Calculated properties

* wurtzite AlN: DFT (PBEsol) calculated largest gap near E_F 3.994 eV, calculated HOMO-LUMO energy gap ΔE_HL 3.994 eV [observed: band gap = 6.1 eV (wurtzite, 0 K)]
* Ga3Al4P7 in R3m, rhombohedral, neutral copper interstitial (Cu_i), 42-atom cell: DFT (PBE) calculated largest gap near E_F 1.376 eV, calculated HOMO-LUMO energy gap ΔE_HL 0.000 eV